Ga2AuAgS4 (space group I-4), superlattice period 1 + 1 | DFT-r2SCAN | orientationally averaged effective hole mass (harmonic average): 0.407 m0
Re2AlGaSi2 (space group P4mm), 1 + 1 superlattice | r²SCAN-L (remark: doubtful) | orientationally averaged effective hole mass (harmonic average): 0.259 m0
LaBrClI (space group P-1), 2 + 2 superlattice | DFT-r2SCAN | orientationally averaged effective hole mass (harmonic average): 1.278 m0
Si2Ge2N4SO (space group Cm), superlattice period 2 + 2 | DFT-PBEsol | orientationally averaged effective hole mass (harmonic average): 1.815 m0
MgGeAs2 (space group I-42d) | DFT-PBEsol | orientationally averaged effective hole mass (harmonic average): 0.133 m0
scheelite-type hafnium germanate | DFT-PBEsol (remark: doubtful) | orientationally averaged effective hole mass (harmonic average): 1.376 m0
CuCNSe (space group R3m) | PBEsol+D3(BJ) | orientationally averaged effective hole mass (harmonic average): 0.568 m0
InS (space group Pnnm) | PBEsol+D3 (remark: doubtful: it relaxed to a cell whose proportions differ from the given one's by over 8%) | orientationally averaged effective hole mass (harmonic average): 0.303 m0
BaSrMg2P2H2 (space group P3m1), 2 + 2 superlattice | DFT-PBEsol | orientationally averaged effective hole mass (harmonic average): 0.511 m0
cadmium silicon diphosphide chalcopyrite | DFT-r2SCAN | orientationally averaged effective hole mass (harmonic average): 0.299 m0 [observed: hole mass 0.7 m_e (chalcopyrite)]
ordered Sr0.5Ca0.5GeO3 (space group P4/mmm), superlattice period 1 + 1 | DFT-r2SCAN (remark: doubtful) | orientationally averaged effective hole mass (harmonic average): 0.946 m0
Al2SeS (space group Cmmm), 1 + 1 superlattice | DFT-r2SCAN | orientationally averaged effective hole mass (harmonic average): 0.259 m0
ZnCaP (space group C2/m) | SCAN | orientationally averaged effective hole mass (harmonic average): 0.908 m0
MgPbSeTe (space group P63mc) | DFT-HSE06 | orientationally averaged effective hole mass (harmonic average): 0.527 m0
Zn2HfSnO6 (space group R3), 2 + 2 superlattice | MS-B86bl | orientationally averaged effective hole mass (harmonic average): 2.478 m0
KNaIn2As2 (space group P21/m), 2 + 2 superlattice | DFT-r2SCAN (remark: doubtful) | orientationally averaged effective hole mass (harmonic average): 0.838 m0